rutile TiO2, iron-for-titanium substitution (Fe(Ti)), charge -1, spin 5/2, about D2h symmetry, nucleus: Ti with 6 O at 1.92 to 2.00 Å, 2.96 Å from the atom with the most spin, mean of 2 alike
functional: hybrid DFT (HSE06)
remark: not checked against measurements; the sign means little, as η is near 1
CQ(⁴⁷Ti): 18.8 MHz
nuclear quadrupole coupling asymmetry η: 0.96

β-Ga2O3 [C2/m], C on O's site next to Ti on Ga's site, charge 0, spin 1/2, on the Ga site with 6 O at a mean 2.00 Å and the O site with 3 Ga at a mean 1.87 Å, about Cs symmetry, nucleus: Ti with 1 C at 1.91 Å and 5 O at 1.92 to 2.15 Å, part of the defect, 1.91 Å from the atom with the most spin
functional: PBEsol on HSE06 geometries
remark: not checked against measurements; this charge is never the stable one
CQ(⁴⁷Ti): -48.2 MHz

MgO [Fm-3m], Ti on Mg's site, charge +1, spin 1/2, about D4h symmetry, nucleus: Ti with 6 O at 2.01 to 2.09 Å, part of the defect and with the most spin
functional: r2SCAN on HSE06 geometries
remark: not checked against measurements
CQ(⁴⁷Ti): 31.3 MHz

HfSiO4 [I41/amd], F on O's site next to Ti on Hf's site, charge -1, spin 1, about Cs symmetry, nucleus: Ti with 7 O at 2.11 to 2.36 Å, part of the defect and with the most spin
functional: PBEsol on HSE06 geometries
remark: not checked against measurements; the sign means little, as η is near 1
CQ(⁴⁷Ti): 40.5 MHz

4H-SiC, arsenic–titanium defect pair (As(Si)–Ti(Si)), 4H polytype, charge 0, spin 1/2, on the hexagonal site of Si and the quasi-cubic site of Si, about Cs symmetry, nucleus: Ti with 4 C at 2.01 to 2.13 Å, part of the defect and with the most spin
functional: DD-PBE0 on HSE06 geometries
remark: not checked against measurements
CQ(⁴⁷Ti): -28.8 MHz